First-principles data

With DFT-r2SCAN, we obtain for Co at the [1-10]-tilt Σ11 (113) symmetric grain boundary in fcc Cu (substitutional (Cu replaced), solute loading 1.18 atoms per nm²) (remark: the solute's site lies off the boundary plane) a shortest Co–Cu interatomic distance of 2.50 Å, a Bader charge of the Co solute of 0.19 e, an increase in normal expansion over the pure, solute-free grain boundary of 0.00 Å and a magnetic moment of the Co solute of 1.85 μB.